Calculated properties

tungsten molybdenum telluride (WMoTe₄) [P3̄m1], +1.6% biaxial strain in the (0001) plane, other dimensions held
functional: rev-vdW-DF2
average distance from each atom to its closest neighbor: 2.745 Å
minimum first-shell distance around W: 2.747 Å
distance from tungsten to the furthest atom in its first coordination sphere: 2.748 Å